First-principles data

Formula  Symmetry  System  Method  Remark  Result
orthorhombic Mg3SeTe2  Imm2, No. 44  +2.25% equibiaxial strain in (010)  CHGNet 0.3.0 (machine-learned potential)  -  energy relative to the unstrained cell 3.774 meV/atom; mean in-plane stress, positive in tension 0.880 GPa
orthorhombic barium titanate  -  +0.75% equibiaxial strain in (010)  PET-OMat-S+D3(BJ) (machine-learned potential)  -  energy relative to the unstrained cell 1.364 meV/atom; mean in-plane stress, positive in tension 2.164 GPa
orthorhombic NbTaY2O8  C222, No. 21  +2.4% strain along the [001] axis, no transverse cell relaxation  PBE  -  energy relative to the unstrained cell 5.745 meV/atom; uniaxial stress, positive in tension 5.389 GPa
HfTiO4  Pmn21  -3.6% biaxial strain in the (010) plane  PBEsol  doubtful  energy relative to the unstrained cell 23.25 meV/atom